## Al3Co2PdZr3 in P-62m
MACE-MPA-0 (machine-learned potential) results
lowest optical phonon at the zone centre (negative if imaginary): 97.09 cm⁻¹

## Bi3Se3Te in P21/m
GGA-PBEsol results
lowest optical phonon at the zone centre (negative if imaginary): 18.90 cm⁻¹

## In2Po5 in C2/m
PET-MAD-S 1.6+D3(BJ) (machine-learned potential) results
lowest optical phonon at the zone centre (negative if imaginary): 23.87 cm⁻¹

## Ru3Ti4W in P4/mmm
PET-MAD-S 1.6 (machine-learned potential) results
lowest optical phonon at the zone centre (negative if imaginary): 70.50 cm⁻¹